First-principles data

Crystal  Symmetry  Theory  Computed energy gap [eV]
Ba6Ru3O14  P3  HSE06  0.35